near-interface As dangling bond with two As-Ga back bonds in Al2O3/As-terminated GaAs(001), 0.7 Å into the GaAs from interface 1, the upper As-terminated (001) face of GaAs against Al2O3, total charge 0, reaction: among the atoms of As-H + H2O, a step that breaks As-H and O-H and forms As-As, Al-O and H-H by HSE06 + transition-state theory with a kT/h prefactor (remark: one path at one site in one model; a more direct path may be much lower; not checked against measurements) -> log10 of the zero-point-corrected forward rate per second (at 125 °C) 9.7, log10 of the zero-point-corrected forward rate per second (at 400 °C) 11.2, log10 of the zero-point-corrected reverse rate per second (at 125 °C) 0.4, log10 of the zero-point-corrected reverse rate per second (at 400 °C) 5.7
(101) surface of α-cristobalite SiO2 with 4.9 Q³ silanols/nm², band of the O-H stretch of hydrogen-bonded OH bonded to Si (one mode per cell) at the reacting site before the step O-Hf(OMe)3* + H2S → O-Hf(OMe)2(SH)* + MeOH (earlier: Hf(OMe)4 monomer binds at O-H and loses OMe as MeOH), lateral cell size 1.6 nm² by rev-vdW-DF2 -> mean length of the stretching bonds 0.992 Å
HfO2:Ca (Pca2₁, 6.25% cation-site substitution, 3.12% of O sites vacant for charge balance), -2% biaxially strained (111) film, disorder represented by a single Hf30Ca2O62 SQS, concerted polarization flip along the tetragonal pathway by r2SCAN+rVV10 (remark: this method missed its lab check; the tetragonal structure is distorted; real films switch at far lower fields) -> intrinsic coercive field from the path's steepest slope (forward) 10.7 MV/cm, intrinsic coercive field from the path's steepest slope (backward) 13.4 MV/cm
freestanding ZrO2 membrane with (101) faces and 6 cation layers, derived from the tetragonal P42/nmc polymorph, planes indexed in a 3.6 Å × 3.6 Å × 5.2 Å cell, no surface passivation, 2 substitutional Nd (Zr site, top cation layer) and 1 vacant O site per 45 Å² cell by r2SCAN+rVV10 (remark: not checked against measurements) -> mean change on doping in the bond vectors of cation layer 1 (counted from the face near the dopants) 0.42 Å, mean change on doping in the bond vectors of cation layer 2 (counted from the face near the dopants) 0.43 Å, mean change on doping in the bond vectors of cation layer 3 (counted from the face near the dopants) 0.10 Å, mean change on doping in the bond vectors of cation layer 4 (counted from the face near the dopants) 0.03 Å, mean change on doping in the bond vectors of cation layer 5 (counted from the face near the dopants) 0.02 Å, mean change on doping in the bond vectors of cation layer 6 (counted from the face near the dopants) 0.03 Å
substitutional Sc at the Ni site 1.4 Å below the Al-terminated NiAl(100) surface by rev-vdW-DF2 (remark: this method missed its lab check on pure metals; metastable, as a structure with a displaced host atom lies lower) -> segregation energy (from the like site 4.3 Å deep, negative if this site is favored) -0.79 eV
6-layer WSe2 with AbA BcB CaC AbA CaC BcB stacking, site order: bottom to top, uppercase = anion by HSE06-D3(BJ) on r2SCAN+rVV10 geometries (remark: not checked against measurements) -> electrostatic potential step (vacuum above minus below) -46.4 mV, out-of-plane 2D polarization (positive upward) -0.411 pC/m
bare Mo(110), band of the O-C stretch of CH2 bonded to two Mo and O (one mode per cell) at the reacting site after the step OMe* → H2C=O* + H* (earlier: OMe is adsorbed alone), 1.1 nm² cell by rev-vdW-DF2 (remark: the product may have lower forms) -> mean length of the stretching bonds 1.437 Å
zinc-blende ZnSe [F-43m], Ti on Zn's site, charge +2 by r2SCAN (remark: such values missed their lab check, which had only other elements) -> initial-state Se 3d binding-energy shift from the perfect crystal (mean over 4 atoms 2.4 Å from the defect's centre) 1.09 eV, initial-state Zn 2p binding-energy shift from the perfect crystal (mean over 11 atoms 4.1 Å from the defect's centre) 0.76 eV
indium(III) nitride (InN), Hf substituting for In, defects of charge +1 at 1×10²⁰ cm⁻³, no scattering by free electrons or holes, mean over crystal directions by PBEsol (partly with r2SCAN force constants) + T-matrix and Boltzmann transport (remark: the same calculation in r2SCAN missed its lab check on dopants that give free carriers; the defect's scattering is probably a little low; the host's gap nearly or wholly closes in this functional) -> lattice thermal conductivity at 300 K (with only the defect's force-constant change) 85.7 W/(m K)
amorphous Ga-Zn oxide (Ga:Zn = 1:1), O atom (bonded to 1 Ga and 2 Zn; 3.71 Å from the defect) at interstitial H (charge +1; as a hydroxyl; nearest metals Zn at 2.3 Å, Zn at 2.3 Å, Ga at 2.4 Å, Zn at 2.5 Å and Ga at 3.0 Å) by r2SCAN (remark: such values missed their lab check; a learned potential made the glass) -> quadrupole coupling C_Q of ¹⁷O -3.69 MHz, field-gradient asymmetry η 0.89
V-doped rutile TiO2 (4 V on Ti sites and 1 Ti vacancy per 16 formula units), space group C2, lowest-energy configuration sampled, fully relaxed at zero pressure, a ≤ b in the parent rutile frame by PBEsol on r2SCAN+rVV10 geometries (remark: not checked against measurements) -> mean Born effective charge of V along a 5.97 e, mean Born effective charge of V along b 5.97 e, mean Born effective charge of V along c 5.78 e, mean Born effective charge of Ti along a 6.38 e, mean Born effective charge of Ti along b 6.38 e, mean Born effective charge of Ti along c 7.39 e
cleavage of the Zr–O bond by aqueous HF2⁻ in the Zr(OH)3-OZr(OH)3 cluster model of ZrO2, microsolvated by 2 additional H2O, etchant at 1 M, associative route (new group binds the metal first), not the lowest identified by PBE0-D3(BJ)/SMD//B3LYP-D4 (remark: this method missed its lab check; the metal has fewer neighbors than in many solids, so may react far more easily than its film; the metal may hold too few waters; ωB97M-V's barriers on metals are below measured ones; forms with a further bridge, which can be much lower, were left out) -> Gibbs energy barrier at 25 °C (largest rise from the reactants or any minimum reached first) 59.4 kJ/mol
deposition of Ti5Si3(s) from 5 Ti(CH3)Cl3(g), 3 SiCl4(g) and 16 H2(g) with release of 5 CH4(g) and 27 HCl(g) by optB88-vdW//rev-vdW-DF2 (remark: this method missed its lab check, putting depositions too far uphill) -> electronic reaction energy 19.35 eV, reaction free energy with each gas at 1 bar (200 °C) 14.75 eV, reaction free energy with each gas at 1 bar (300 °C) 13.67 eV, reaction free energy with each gas at 1 bar (400 °C) 12.63 eV
hydroxyl-terminated monoclinic HfO2 (-111) (terminal OH: 2.3 nm⁻², bridging OH: 2.3 nm⁻², H2O: 2.3 nm⁻²), surface O atom (bonded to 2 H and Hf; donating an H bond to O; 0.2 Å below the adsorbate-free surface's top heavy atom) beside intact adsorbed MoO2Cl2, surface coverage 0.76 nm⁻² by PBEsol ΔSCF on r2SCAN+rVV10 geometries (remark: its lab check passed, but had no case like this; a bond of the surface opens) -> core-level O 1s binding energy (from the vacuum level of the adsorbate-free surface, calibrated to one measured line) 538.31 eV, core-level O 1s binding-energy shift (relative to the substrate's own line) 3.43 eV
in-plane diffusion of the H interstitial within the (113) twin boundary in C54 TiSi2, taking a as the shortest and c as the longest cell axis by r2SCAN (remark: not checked against measurements) -> segregation energy from the same defect in bulk TiSi2 (negative if bound) -0.60 eV
cubic La2O3 [Ia-3], interstitial Cl by r2SCAN with HSE06 band edges (remark: a lower state may be missing; the guest may have taken a host atom's site; such peaks were too low in GaN) -> emission peak if radiative (electron capture at charge 0) 2.69 eV
hexagonal vanadium disilicide (VSi2) [P6_222], Br_{i} migration, at the rate-limiting saddle point for three-dimensional migration, Br adjacent to 2 V and 6 Si, host Si shifted off the lattice sites, while at equilibrium Br replaces one Si and pushes it out by r2SCAN (remark: rough, from a coarse k-mesh) -> relaxation volume 33.9 Å³
orthorhombic zirconium oxide (ZrO2) [Pca2_1], B substituting for Zr by HSE06 (remark: a further charge may be stable; not checked against measurements) -> highest stable charge 2 e
transition state of the gas-phase abstraction W((CH3)3CN)2(N(CH3)2)2 + CH3 → W((CH3)3CN)2(CH3NCH2)(N(CH3)2) + CH4, on the doublet surface by ωB97X-D3(BJ) -> magnitude of the imaginary frequency 1513 cm-1, total Hirshfeld charge on the first reactant's atoms 0.05 e, net spin population on the first reactant's atoms 0.45
hydrogen-terminated germanium (111) with one Ge-H bond per top-layer atom, etch step (*Ge)GeH3 + HF(g) + H2O(g) → *GeH + GeH3F(g) + H2O(g) (HF breaking the last Ge-Ge back bond, with H2O as the proton's relay), periodic slab with a lateral area of 1.25 nm² by rev-vdW-DF2//r2SCAN+rVV10 (remark: r2SCAN+rVV10 missed its lab check on barriers) -> activation barrier (from the adsorbed state) 1.42 eV, transition-state energy (relative to the separated reactants) 0.74 eV, reverse barrier (from the adsorbed products) 1.06 eV
diamond cubic Si [Fd-3m], Bi on Si's site next to Se on Si's site, charge +1, atom: Se with 3 Si at 2.41 Å and 1 Bi at 3.21 Å, part of the defect by HSE06 ΔSCF on r2SCAN geometries (remark: such values missed their lab check, which had only other elements; one k-point can split like atoms by about 0.3 eV; less sure, as charge may have moved towards the hole) -> core-level Se 3d binding-energy shift (relative to Se on Si's site at charge 0) 0.15 eV
threefold-coordinated Ge with two Si and one Ge neighbours and an unpaired dangling bond, near SiO2 on relaxed Si0.5Ge0.5(001), 0.5 Å into the Si0.5Ge0.5 from interface 2, total charge +1, reaction: Ge-H + H on an anion → bare Ge + H2 by r2SCAN (remark: one path at one site in one model; the same calculation in HSE06 missed its lab check) -> forward barrier 0.35 eV, reverse barrier 0.29 eV, reaction energy (final less initial state) 0.05 eV
O vacancy with 2 N in place of 2 O beside it near the interface of orthorhombic HfO2(100) on amorphous SiO2, d = 0.3 Å from interface 1, in the o-HfO2 region by r2SCAN (remark: one site in one model; one charge is only metastable; a lower electronic state wasn't relaxed; includes a wider rearrangement of the stack; the same calculation in HSE06 missed its lab check) -> transition level above valence band of orthorhombic HfO2 (+4/+3) -0.15 eV
HZO (HfZrO4) [Pc], complex formed by W substituting for Hf and Al substituting for Zr, polar orthorhombic phase, Hf and Zr in alternate (001) planes, charge -2, spin 3/2, about C1 symmetry, nucleus: Al with 6 O at 1.87 to 2.08 Å, part of the defect, 3.62 Å from the atom with the most spin by DD-PBE0 on HSE06 geometries -> quadrupole coupling eQVzz/h of ²⁷Al -3.73 MHz, net spin on the atom (in its Voronoi cell) 0.010 electrons